crystal & system & functional & remark & d$_{min}$(Si–Si) [angstrom] & maximum Si–Si bond length [angstrom] & surface–adsorbate Si–Al bond length [angstrom] \\
\hline
Si(100)-(2×1):H with H–Si–Si–H dimers & surface Si atom (bonded to 3 Si, and to Al of the adsorbate; level with the adsorbate-free surface's top heavy atom) beside the adsorbed product of the step Si-H* + AlMe3 → Si-AlMe2* + CH4, surface coverage 0.85 nm⁻² & r2SCAN+rVV10 & the product may have lower forms & 2.36 & 2.42 & 2.45 \\